Calculated properties

Task: estimate the r2SCAN+rVV10 result for one Kr atom in glassy Ta₂O₅ (at one cell's bottleneck, in a ring of 6 Ta and 6 O atoms, centred 1.66 Å from the nearest atom of the undisturbed glass, closest contact Kr to O 2.50 Å, at the transition state) (remark: a learned potential made the glass; bonds of the glass change; one of the path's saddles is unconfirmed, so the barrier may be too low).
Answer: Bader charge of Kr 0.06 e, largest displacement of an atom of the glass 2.01 Å, strain energy of the glass 2.98 eV and strain energy that stays once the gas is removed 1.43 eV